Calculated properties

Compound	Symmetry	System	Functional	Result	expt.
Ge<sub>2</sub>PtRh	Pmn2<sub>1</sub>, No. 31	Ag on the Rh site (AgRh), substitution level 1/8	r²SCAN	lattice parameter a 3.639 Å; b 5.611 Å; lattice parameter c 6.223 Å; average distance from the dopant site to its 10 nearest neighbors 2.775 Å; relative change in volume per atom 0.961 %	-
AuSn2Sb	R-3m	-	r²SCAN	lattice parameter a 4.219 Å; lattice parameter c 20.06 Å	-
Sc2AgGa	P4/mmm	Ge substituting for Ga, 1 in 8	r²SCAN	lattice parameter a 3.332 Å; lattice parameter c 6.955 Å; average distance from the dopant site to its 8 nearest neighbors 2.884 Å; relative change in volume per atom -0.064 %	-
Ba<sub>2</sub>DyNbO<sub>6</sub>	Fm-3m, No. 225	-	GGA-PBEsol	lattice parameter a 8.413 Å	a = 8.453 Å